Simulation summary

Within rigid-ion Morse (force field), Ruddlesden-Popper O4SnSr2 (I4/mmm) ((001)-plane biaxial strain: +2%) is found to have a volume per atom of 15.4 Å^3/atom.
Within GGA-PBE, CrCu5Y3 (R-3) is found to have a magnetic moment per atom of 0.41 μB per atom.
Within PBE+D3(BJ), AgRb5Te3 (P-62m) is found to have a computed minimum vertical band gap of 1.125 eV.
Within AM05, BiMn (P6_3/mmc) ((0001)-plane biaxial strain: -1.2%) is found to have a magnetic moment per atom of 1.69 μB per atom. As measured, unstrained BiMn (P63/mmc) has a saturation moment per atom of 1.98 μB (0 K).
Within PET-MAD-S 1.6 (machine-learned potential), Hf3O8Zr (I-42m) ((100) in-plane biaxial strain of +3%, no out-of-plane cell relaxation) is found to have a strain energy of 25.22 meV/atom and a mean biaxial stress (tension positive) of 10.45 GPa.
Ca3MnO7Re (I4mm) was studied in TPSS (remark: doubtful), where its magnetic moment per atom equals 0.24 μB per atom.
CHfN3Ti3 (Amm2) was studied in DFT-LDA, where its density of states N(E) averaged over approximately EF ± 0.2 eV equals 0.376 states/eV per atom.
AlAsBSb (R3m) was studied in r2SCAN+rVV10, where its ρ equals 5.089 g/cm^3, its average nearest-neighbor distance equals 2.237 Å, its a equals 3.278 Å, its unit cell dimension c equals 24.66 Å and its average distance from the Al site to its first coordination shell equals 2.582 Å.
Within r²SCAN, Ag3Pt (Pm-3m) is found to have a B0 of 136 GPa.
Within rigid-ion Morse (force field), O6SnSr2Ti (I4/m) (+0.8% axial strain in the [100] direction) (remark: doubtful: this method may have relaxed the cell to another structure than the given one) is found to have a lowest Γ-point phonon frequency excluding acoustic modes (imaginary reported as negative) of 22.28 cm⁻¹.
Within GGA-PBEsol, tetragonal BaO3Ti (remark: doubtful: it includes the strain energy of another functional's geometry) is found to have a relative energy E_rel (reference: C2221 structure) of -6.81 meV/atom.
Within r²SCAN, HfZrSe4 (Pmmn) is found to have a computed minimum vertical band gap of 0.634 eV.